Compound & Symmetry & System & Method & Result \\
\hline
RbVOI4 & C2/m & - & optB88-vdW & net magnetic moment 0.1 μB per atom \\
MnPt₄Co₅ & P4/m, No. 83 & - & PBEsol+DMFT & largest lasting moment of a d shell in the paramagnet 3.353 μB; largest instantaneous moment of a d shell 3.572 μB \\
Ru₇Si₂O₁₂ & C2/c, No. 15 & - & rMS-RPBEl & formation energy -0.7 eV per atom \\
AsOF & P2₁, No. 4 & (010) in-plane biaxial strain of -0.5% & rev-vdW-DF2 & mean electron effective mass 1.20 electron masses \\